When the point defect V_Pd⁰ (site 4 of 4) in Ca3MgPd8 [Cm, #8] (36-atom cell) is calculated with DFT-r2SCAN, the average nearest-neighbor outward relaxation at the defect site is -0.070 Å and the maximum host-atom displacement Δr_max is 0.140 Å.
We ran PET-MAD-S 1.6 (machine-learned potential) on the (010) surface of La3Au2Si4 [C2/m] (6.4 Å film) and found that its γ_surf is 1.2 J/m2.
We ran vdW-DF-cx on VMoS2Se2 [Cm, #8] and found that its DOS within ~0.4 eV of E_F is 0.285 states/eV per atom, its DOS spin polarization near E_F is -25.58 % and its maximum spin magnetic moment on a single atom is 0.794 Bohr magnetons.
We ran r2SCAN+rVV10 on CsCl-type cobalt monoaluminide and found that its DOS within ~0.4 eV of E_F is 0.454 states/eV per atom.
When the (10-11) surface of Li2CaAg2P2 [R-3m] (10.9 Å film) is calculated with PET-OMat-S (machine-learned potential), the γ_surf is 0.9 J/m2.
We ran DFT-r2SCAN on a (11-20)-oriented SrMg2P2 surface [P-3m1, #164] (12.8 Å film) and found that its EA is 2.4 eV.
We ran DFT (LDA) on PdFeTe2 [P-3m1] (remark: doubtful) and found that its volume per atom is 19 Å³/atom.
We ran MACE-MPA-0+D3(BJ) (machine-learned potential) on In2Ga4Te3S3 [Cm, #8] and found that its volume per atom is 26 Å³/atom.
When Ta2MoN3 [P-6m2, #187] is calculated with DFT-PBEsol, the formation enthalpy is -1.0 eV/atom.
When the (001) surface of NiV2O6 [C2/c] (10.6 Å film) is calculated with mBEEF, the maximum spin magnetic moment on a single atom is 1.672 Bohr magnetons.
When ScHf3C2S2 [P3m1, #156] is calculated with DFT-PBEsol, the formation enthalpy is -1.4 eV/atom.
We ran DFT (LDA) on Cs2K2ZnSb2 [R-3m, #166] and found that its volume per atom is 42 Å³/atom.